crystal & symmetry & case & theory & remark & result & measured \\
\hline
ordered W$_{0.75}$Mo$_{0.25}$Se$_{2}$ & Pmm2 & neutral tungsten vacancy (VW) (site 2 of 3), 24-atom cell & PBE & doubtful: the moment doesn't fit the electron count, so bands are partly filled on this k-mesh & M$_{tot}$ per cell 0.750 μB; highest spin magnetic moment among all atomic sites 0.099 μB & - \\
NbFeB & P31m & neutral iron vacancy (VFe), 27-atom cell & PBEsol & doubtful & M$_{tot}$ per cell 2.474 μB & - \\
NaGe3P3 & Pmc21 & neutral P vacancy (site 3 of 3), 28-atom cell & r2SCAN & - & M$_{tot}$ per cell 1 μB & - \\
SiO2 & P1 & Sb substituting for Si (site 3 of 4), 1 in 8 & PET-OMat-S+D3(BJ) (machine-learned potential) & - & substitution energy E$_{sub}$ 5.82 eV & - \\
TiTaNb$_{2}$C$_{4}$ & P4mm & (110) facet, 11.1 Å film & r2SCAN & - & E$_{vac}$ − E$_{F}$ 3.62 eV & - \\
AlN & - & (11-20) film, about 8 Å thick, with Sc for the outermost Al & vdW-DF-cx & - & ionization energy 3.49 eV & - \\
boron nitride & P-6m2 & - & LDA & - & formation energy per atom -1.73 eV per atom & BN (phase not stated): formation enthalpy = -60.7 kcal/mol, or -1.32 eV/atom (powder, 298 K, combustion calorimetry) \\
AgTlTe & Pnma & (010) facet, 4.8 Å film & LDA & - & ionization energy 3.94 eV & - \\
Ga8TeSe3S4 & - & sheet & WC & doubtful & E$_{vac}$ − E$_{CBM}$ 3.76 eV & - \\
Nb & Im-3m & (110) surface, 9.4 Å film & MACE-MPA-0 (machine-learned potential) & - & specific surface energy 2.04 J/m^2 & Nb (Im-3m): mean surface energy = 2.1 J/m² (high temperature, near melting point) \\
B2 IrAl & - & (110) facet, 4.2 Å film & r2SCAN & - & density of states within about 0.2 eV of the Fermi energy 0.659 states/eV per atom & - \\
ordered Sn$_{0.25}$Ge$_{0.75}$I$_{2}$ & R-3m & - & rVV10 & - & mean atomic volume 38.0 Å³/atom & - \\
MgCd$_{2}$ZnO$_{4}$ & P3m1 & antimony on the cadmium site (SbCd) (site 1 of 2), 1 in 8 & PBEsol & doubtful & substitution energy E$_{sub}$ 0.46 eV & - \\
periclase (magnesium oxide) & - & (001) facet, 8.4 Å film & PW91 & - & ionization energy 5.24 eV & MgO (Fm-3m): ionisation energy = 6.7 eV (MIES) \\
AgTaS$_{3}$ & Cmcm & zirconium on the tantalum site (ZrTa), 1 in 6 & r2SCAN & doubtful & density of states within about 0.4 eV of the Fermi energy 0.139 states/eV per atom & - \\
Al$_{2}$CS & P3m1 & tin on the aluminum site (SnAl) (4-fold site), 1 in 18 & SCAN & doubtful & M$_{tot}$ per cell 1 μB & - \\